First-principles data

ordered Ge0.25Si0.75 [P-4m2], point defect Ge_Si[0] (next to 4 Si), 32-atom supercell / PBEsol / mean outward shift of the defect site's first shell of neighbours: 0.039 Å / largest shift of a host atom: 0.039 Å
Pb2ZrTiO6 [Pm], point defect V_O[0] (next to 2 Zr), 30-atom supercell / PBEsol / mean outward shift of the defect site's first shell of neighbours: 0.022 Å / largest shift of a host atom: 0.164 Å
nevskite (BiSe) [P-3m1], neutral Bi vacancy (site 3 of 3), 36-atom cell / r2SCAN+D3(BJ) / mean outward shift of the defect site's first shell of neighbours: 0.131 Å / largest shift of a host atom: 0.211 Å
CaMg4O5 [R-3m], point defect Ca_Mg[0] (site 2 of 2), 40-atom supercell / PBEsol / mean outward shift of the defect site's first shell of neighbours: 0.097 Å / largest shift of a host atom: 0.099 Å
Ga6P5As [P3m1], point defect V_P[0] (site 3 of 5), 48-atom supercell / PBEsol / mean outward shift of the defect site's first shell of neighbours: -0.159 Å / largest shift of a host atom: 0.424 Å
NaAlSi [P4/nmm], neutral Na-on-Al antisite, 24-atom cell / r2SCAN / mean outward shift of the defect site's first shell of neighbours: 0.149 Å / largest shift of a host atom: 0.168 Å
TiIrO4 [Cmmm], point defect V_Ti[0], 24-atom supercell / PBE / mean outward shift of the defect site's first shell of neighbours: 0.161 Å / largest shift of a host atom: 0.205 Å
In3Al2As2Sb3 [Cm], point defect V_As[0] (next to 1 Al and 3 In), 30-atom supercell / PBE / mean outward shift of the defect site's first shell of neighbours: -0.324 Å / largest shift of a host atom: 0.452 Å
ordered Sn0.5Si0.5O2 [Cmmm], point defect V_O[0] (next to 1 Si and 2 Sn), 24-atom supercell at +1% (001) epitaxial strain, {001} in tetragonal indexing / PBEsol / mean outward shift of the defect site's first shell of neighbours: -0.101 Å / largest shift of a host atom: 0.222 Å
In3GaP3Sb [Pm], point defect Sb_In[0] (next to 3 P and 1 Sb), 32-atom supercell / PBEsol / mean outward shift of the defect site's first shell of neighbours: 0.104 Å / largest shift of a host atom: 0.363 Å
2H delafossite AgCoO2, point defect V_Co[0], 32-atom supercell / PBEsol / mean outward shift of the defect site's first shell of neighbours: 0.126 Å / largest shift of a host atom: 0.137 Å
ordered Ga0.5Al0.5N [Cm], point defect V_N[0] (site 3 of 6), 24-atom supercell / PBEsol / mean outward shift of the defect site's first shell of neighbours: -0.034 Å / largest shift of a host atom: 0.113 Å
Hf6ZrTiC2N6 [Pm], neutral C-on-N antisite (site 1 of 6), 32-atom cell / PBE / mean outward shift of the defect site's first shell of neighbours: -0.016 Å / largest shift of a host atom: 0.021 Å
ZnCd2Se2Te [P3m1], point defect V_Se[0] (next to 3 Cd and 1 Zn), 24-atom supercell / r2SCAN / mean outward shift of the defect site's first shell of neighbours: -0.116 Å / largest shift of a host atom: 0.997 Å
NbW2MoS8 [Pmm2], point defect V_S[0] (site 4 of 4), 24-atom supercell / PBE+D3(BJ) / mean outward shift of the defect site's first shell of neighbours: -0.032 Å / largest shift of a host atom: 0.045 Å
SrMn2O4 [C2/c], neutral O vacancy (site 2 of 2), 28-atom cell / PBE / mean outward shift of the defect site's first shell of neighbours: -0.050 Å / largest shift of a host atom: 0.521 Å
cubic BaSnO3, point defect V_Sn[0], 40-atom supercell / PBE / mean outward shift of the defect site's first shell of neighbours: 0.112 Å / largest shift of a host atom: 0.131 Å
LiCdPtSn [F-43m], neutral Pt vacancy, 32-atom cell / r2SCAN / mean outward shift of the defect site's first shell of neighbours: -0.084 Å / largest shift of a host atom: 0.155 Å
ordered ZnS0.5Te0.5 [R3m], point defect Zn_Te[0], 28-atom supercell / PBE / mean outward shift of the defect site's first shell of neighbours: -0.162 Å / largest shift of a host atom: 0.363 Å
Ge7Si3 [Cm], neutral Ge vacancy (site 3 of 7), 30-atom cell / PBE / mean outward shift of the defect site's first shell of neighbours: -0.288 Å / largest shift of a host atom: 0.315 Å
Al4N3P [Amm2], neutral N vacancy (site 1 of 2), 32-atom cell / PBEsol / mean outward shift of the defect site's first shell of neighbours: 0.115 Å / largest shift of a host atom: 0.192 Å
ordered Mg0.6Zn0.4O [R-3m], point defect V_Mg[0] (site 2 of 2), 40-atom supercell / PBEsol / mean outward shift of the defect site's first shell of neighbours: 0.142 Å / largest shift of a host atom: 0.143 Å
MoGeSi [I4mm], point defect V_Mo[0], 27-atom supercell / PBE / mean outward shift of the defect site's first shell of neighbours: -0.017 Å / largest shift of a host atom: 0.111 Å
WMo3S4Se4 [Cm], point defect V_S[0] (site 3 of 4), 24-atom supercell / PBE+D3(BJ) / mean outward shift of the defect site's first shell of neighbours: -0.031 Å / largest shift of a host atom: 0.057 Å